Computed values

We ran PET-MAD, by classical dynamics on monoclinic RbSrBiF<sub>6</sub> (Cm, No. 8) (element: F, temperature: 800, vacancies: 0) and found that its log10 of the F tracer diffusivity (or its upper bound) at 800 K in the defect-free crystal from universal MLIP molecular dynamics is -5.53 cm²/s, its log₁₀ σ<sub>ion</sub> of F (value or upper limit, 800 K, perfect crystal, uMLIP-MD) is -0.48 S/cm and its activation energy for F diffusion in the perfect crystal from MD with a universal potential is 0.53 eV.